At the r2SCAN level, monoclinic Tl<sub>2</sub>Ag(CO<sub>3</sub>)<sub>2</sub> (C2/m) shows an energy of formation of -1.09 eV per atom. According to r2SCAN, trigonal Hf<sub>2</sub>PdCu<sub>3</sub>Al<sub>2</sub> (P3m1) has an electrons per atom (filled shells, Hf 5d) of 3.1, a band centre from the Fermi level (filled shells, Hf 5d) of -2.60 eV, an electrons per atom (filled shells, Pd 4d) of 9.2, a band centre from the Fermi level (filled shells, Pd 4d) of -4.21 eV, an electrons per atom (filled shells, Cu 3d) of 9.6 and a band centre from the Fermi level (filled shells, Cu 3d) of -3.78 eV. According to r2SCAN, orthorhombic LaInGaSn (Pmmm) has a colour CIELAB (L*) of 88, a colour CIELAB (a*) of 0.00, a colour CIELAB (b*) of 5 and a colour CIELAB (C*) of 5. At the r2SCAN level, monoclinic AgZn<sub>4</sub>Ga<sub>3</sub> (C2/m) shows a plasma frequency of 8.43 eV, a rms Fermi velocity of 12.8 ×10⁵ m/s, a resistivity times mean free path of 9.24 ×10⁻¹⁶ Ω m², a lowest plasma frequency of 7.39 eV, a highest plasma frequency of 9.02 eV and a resistivity times mean free path along best axis of 8.24 ×10⁻¹⁶ Ω m². According to r2SCAN, Ti3Cr2Si3 (P63/mcm) has a log moment slope with log volume of 8.04 and a hydrostatic bulk modulus of 146 GPa. At the r2SCAN level, pyrite-type SnN<sub>2</sub> shows a mean Bader charge (Sn) of 2.16 e and a mean Bader charge (N) of -1.08 e. According to r2SCAN, orthorhombic AuSe<sub>2</sub> (Pma2) has a nearest neighbours (Se–Se) of 2.42 Å and a nearest neighbours (Au–Se) of 2.47 Å. At the r²SCAN+rVV10 level, UNBr (R-3m) shows a states at Fermi level with spin-orbit coupling of 0.79 per eV per atom.